Calculated properties

formula & system & theory & remark & atoms-in-molecules (AIM) charge on Al [e] & volume of the Bader basin of Al [Å3] & Al magnetic moment [μB] & first-neighbour distance of the Al atom [Å] \\
\hline
Al_Zr in a-Zr$_{61}$Ni$_{39}$ & averaged over sites & r²SCAN & a learned potential made the glass & 0.96 & 12.3 & 0.0 & 2.47 \\